## tin monoxide (space group Pmn2₁), nanosheet, 2 layers
rVV10 results
mean NN distance: 2.165 Å
out-of-plane distance between the outermost atoms: 8.613 Å
average spacing between adjacent layers: 5.919 Å